compound, case, functional, remark, result
oxygen-doped wurtzite Al₀.₇₅Sc₀.₂₅N (6.25% of the anion sites) with 2.08% compensating cation vacancies, "(0001) film at -2% biaxial strain, one quasi-random Al35Sc12N45O3 cell", r²SCAN+rVV10, -, effective coordination number around O 2.8; average bond length of O 1.865 Å
amorphous 1:3:2 indium-gallium-zinc oxide, "O atom (bonded to 1 In, 1 Ga and 1 Zn; to 1 In, 1 Ga and 2 Zn without the defect; 3.18 Å from the defect) at an O vacancy (charge 0; the missing O was bonded to 2 In and 1 Ga; nearest metals Ga at 1.6 Å, In at 1.7 Å, In at 2.2 Å, Zn at 2.7 Å and Ga at 2.7 Å)", r²SCAN, such values missed their lab check; a learned potential made the glass, ¹⁷O QCC (C_Q) 4.63 MHz; asymmetry η_Q of the quadrupole coupling tensor 0.63
gas-phase reaction Co(CO)3(NO) → Co(CO)2(NO) + CO, -, r²SCAN+rVV10//PBE0-D3(BJ), the same calculation in ωB97M-V missed its lab check, enthalpy of reaction at 298 K 191.2 kJ mol⁻¹
an O vacancy near the interface of Al2O3 on GaN(0001), "2.7 Å into the amorphous Al2O3 from interface 1, the Ga face, (0001), of GaN against Al2O3, total charge 0, reaction: the O vacancy + H2 → 2 H on its cations", HISS, one path at one site in one model; the reactants have a lower arrangement; not checked against measurements, forward barrier height 0.30 eV; energy change of the reaction (products minus reactants) -1.52 eV
Si(100)-(2×1) surface made up of H–Si–Si–NH₂ dimers with all NH₂ groups on one side of the row, "band of the Si-N stretch of NH2 bonded to Si (mixed with the motion of the slab's own bonds; one mode per cell) at the reacting site before the step N-H* + SiMe3(NMe2) → N-SiMe3* + HNMe2, 1.2 nm² cell", r²SCAN+rVV10, -, average length of the bonds undergoing the stretching vibration 1.743 Å; Cartesian IFC between the bonded atoms in the bond direction 19.9 eV/Å²; share of the assigned vibration in the band 74 %
gaseous [HfMe4]2, -, PBE0-D3(BJ), -, "minimum Hf-C distance from the central atom to a ligand 2.204 Å; longest Hf-C bond length, centre to ligand 2.426 Å; partial charge on the central Hf from IAO population analysis 1.42 e; Bader partial charge on the Hf centre 2.30 e; internuclear distance between the central atoms 3.172 Å"
SiI₂N(CH₃)₂* → N(CH₃)₂* + SiI₂* on Si-terminated NbSi₂(10-12), -, rev-vdW-DF2, not checked against measurements; the surface itself rearranges, reaction energy with each species adsorbed separately -0.19 eV
amorphous In-Ga oxide (In:Ga = 3:1), "In atom (bonded to 6 O; 3.34 Å from the defect) at interstitial H (charge -1; as a hydroxyl; nearest metals Ga at 2.4 Å, Ga at 2.5 Å, In at 2.7 Å, Ga at 2.8 Å and In at 3.0 Å)", r²SCAN, "not checked against measurements; a learned potential made the glass; it may ionize in a larger cell; metals trap two of the electrons, and in HSE06 such forms are almost never as stable as charge +1; includes a lasting rearrangement of the glass; without the cell's charged background, about 0.2 eV higher per unit of positive charge; with the core hole its sign may differ", initial-state contribution to the In 1s binding energy shift from the average over In atoms in the defect-free film 0.20 eV; initial-state chemical shift of the In 1s XPS binding energy from the same atom's defect-free value -0.41 eV